- Ca₂Rh₃Zn (space group R3̄m, rhombohedral), +2% uniaxial strain parallel to [0001]: WC DOS within ~0.2 eV of EF 0.969 states/eV per atom
- Co₃Ni₄Pd (space group Cm, monoclinic): r2SCAN DOS within ~0.2 eV of EF 0.899 states/eV per atom, spin polarization near the Fermi level -69.61 %, largest on-site spin moment 2.004 Bohr magnetons
- Cu₃Ti (space group Pm3̄m, cubic): HSE06 DOS within ~0.2 eV of EF 0.626 states/eV per atom, spin polarization near the Fermi level 36.32 %, largest on-site spin moment 1.498 Bohr magnetons
- Al₆MoW₂ (space group C222, orthorhombic): AM05 DOS within ~0.2 eV of EF 0.715 states/eV per atom